Ru (P6_3/mmc), cobalt diffusion via vacancies, substituting for Ru, as a complex with a vacant Ru site by RPBE on r²SCAN geometries (remark: not checked against measurements) -> migration barrier in all three dimensions 1.91 eV, highest saddle-point energy for solute jumps, relative to the most stable solute–vacancy pair 1.58 eV, binding energy of the solute–vacancy pair (positive values mean binding) 0.10 eV